Crystal, Space group, Case, Functional, Remark, Specific surface energy [J m⁻²]
Cs2CuAuCl2Br4, I4/mmm, "(100) surface, 14.9 Å film", optB86b-vdW+U, doubtful: it includes the strain energy of another functional's geometry, 0.2
CrLi₂NaO₄(100) slab, "I4̄2m, no. 121", 5.0 Å thick, DFT-HSE06, doubtful: it includes the strain energy of another functional's geometry, 0.6
InCu(100) slab, "I4/m, no. 87", 4.7 Å thick, DFT-PBEsol, -, 0.9
SnRh₃(111) slab, "Pm3̄m, no. 221", 6.8 Å thick, rev-vdW-DF2, doubtful: it includes the strain energy of another functional's geometry, 1.6
NbTa₇(100) slab, "I4/mmm, no. 139", 9.3 Å thick, DFT (LDA), doubtful: it includes the strain energy of another functional's geometry, 2.8
Co₃Fe₂Mn₂(100) slab, "Imm2, no. 44", 3.6 Å thick, DFT-r2SCAN, doubtful: it includes the strain energy of another functional's geometry, 1.8
Li6UO6, R-3m, "(10-11) surface, 10.3 Å film", PET-OMat-S (machine-learned potential), -, 0.5
Zn₂CuTa(110) slab, "P4/mmm, no. 123", 5.9 Å thick, DFT-PBEsol, -, 2.0
cobalt monoaluminide(112̄0) slab, "P3m1, no. 156", 4.0 Å thick, DFT-HSE06, doubtful: it includes the strain energy of another functional's geometry, 1.5
SnGa₂In(101) slab, "P4/nmm, no. 129", 12.3 Å thick, DFT-r2SCAN, doubtful: it includes the strain energy of another functional's geometry, 0.3
Fe3Co2Pt, P-3m1, "(10-10) surface, 7.0 Å film", DFT-PBEsol, -, 2.3
Cd₅OS₄(100) slab, "I4̄m2, no. 119", 8.1 Å thick, DFT-PBEsol, "doubtful: the cells may differ in a second way, such as a distortion that only some of them made, so their differences needn't come from the stated change", 0.4
GaRhSr(101) slab, "P4/nmm, no. 129", 3.7 Å thick, PET-OMAD-S (machine-learned potential), -, 0.9
AlYSi(110) slab, "I4₁md, no. 109", 5.7 Å thick, PET-MAD-S 1.6 (machine-learned potential), -, 1.1
AlZn₅Cu₆(010) slab, "Cmmm, no. 65", 6.3 Å thick, PET-MAD-S 1.6 (machine-learned potential), -, 1.3
InNi₂Te(100) slab, "Pbcm, no. 57", 7.9 Å thick, DFT-r2SCAN, -, 1.3
AuPdSb₂(101̄0) slab, "P3̄m1, no. 164", 14.7 Å thick, MS-B86bl, doubtful: it includes the strain energy of another functional's geometry, 0.5
Rh₂LaSi₂N(100) slab, "I4/mmm, no. 139", 6.0 Å thick, PET-OMat-S (machine-learned potential), -, 1.6
Fe2CoPt2Ni, P4mm, "(110) surface, 3.7 Å film", DFT-HSE06, doubtful: it includes the strain energy of another functional's geometry, 1.9
RbHg2InTe4, I222, "(010) surface, 13.2 Å film", DFT-PBEsol, -, 0.1
Ni₃Ti₂(001) slab, "Cmcm, no. 63", 8.5 Å thick, BEEF-vdW, doubtful: it includes the strain energy of another functional's geometry, 1.9
YNbN2, Pnma, "(100) surface, 14.0 Å film", AM05, doubtful: it includes the strain energy of another functional's geometry, 2.8
GaInPt₄Y₂(101̄0) slab, "P3̄m1, no. 164", 7.7 Å thick, r2SCAN+D3(BJ), -, 2.0
Bi₂Co₂TaSc(010) slab, "Pmn2₁, no. 31", 8.6 Å thick, DFT-r2SCAN, -, 1.8
Mo₅WNb₆(001) slab, "Immm, no. 71", 20.3 Å thick, DFT-r2SCAN, -, 2.7
Cu₂Ca₂PAs(112̄0) slab, "P6̄m2, no. 187", 4.1 Å thick, BEEF-vdW, -, 0.9
cupric molybdate-III(010) slab, -, 4.8 Å thick, PET-OMat-S (machine-learned potential), not the ground state, 0.3
CuIr₄RuW₂(112̄0) slab, "P3m1, no. 156", 6.8 Å thick, SG4, doubtful: it includes the strain energy of another functional's geometry, 3.5
HgMnRb₂Cl₆(100) slab, "Fm3̄m, no. 225", 14.4 Å thick, DFT-r2SCAN, not the ground state, 0.3
AlV₄MgC₂(112̄0) slab, "P6̄m2, no. 187", 4.4 Å thick, DFT-HSE06, doubtful: it includes the strain energy of another functional's geometry, 2.5
Al₄InPSb₄(100) slab, "I4̄, no. 82", 4.8 Å thick, DFT-r2SCAN, -, 1.0
TaRhCuGa, F-43m, "(110) surface, 8.6 Å film", DFT-PBEsol, -, 2.0